## rhombohedral SnBeSe₂ (space group R3̄m, rhombohedral)
PET-OMat-S (machine-learned potential) results
bulk modulus: 62 GPa

## sodium tetrachlorobismuthate, ultrathin sheet
RPBE+D3 results
calculated smallest direct gap: 3.123 eV

## orthorhombic cobalt monophosphide
PBEsol results
density: 6.748 g/cm³
mean distance to the nearest neighbour: 2.180 Å
lattice constant a: 5.002 Å
lattice constant b: 3.233 Å
lattice constant c: 5.471 Å
mean distance from the Co site to its 6 nearest neighbours: 2.268 Å
experiment: density 6.24 g/cm³ (MnP type), a = 5.6 Å (oP8, on the paper's own axes)

## Pb3ZrTi2O9 (space group Pmm2), +2% biaxial strain in the (010) plane
r²SCAN results
hole mass (harmonic mean over directions): 0.555 m_e
energy relative to the unstrained cell: 4.962 meV/atom
mean in-plane stress, positive in tension: 3.051 GPa